Calculated properties

| Compound | Symmetry | Case | Theory | Remark | Smallest-magnitude principal component of the indium-115 hyperfine interaction [MHz] | ¹¹⁵In A-tensor principal component (middle in magnitude) [MHz] | ¹¹⁵In HFC tensor principal value of greatest magnitude [MHz] |
|---|---|---|---|---|---|---|---|
| bixbyite In2O3 | Ia-3 | Sn on In's site next to a vacancy of In, charge -1, spin 1/2, on the In site with 6 O at a mean 2.18 Å and the In site with 6 O at a mean 2.19 Å, about C1 symmetry, nucleus: In with 6 O at 2.12 to 2.23 Å, 4.7 Å from the atom with the most spin | HSE06 hybrid DFT | this charge is never the stable one; the isotropic part lacks core polarization | -17.1 | -19.9 | -20.2 |